{"formula": "hafnon (HfSiO4)", "case": "Er substituting for Si (ErSi)", "xc": "DD-RSH-CAM", "remark": "this charge state isn't settled", "minimum Er–O interatomic distance in charge state 0 [Å]": 2.02, "Er displacement from the ideal lattice site, charge state 0 [Å]": 0.51, "minimum Er–O interatomic distance in charge state -1 [Å]": 1.99, "Er displacement from the ideal lattice site, charge state -1 [Å]": 0.00}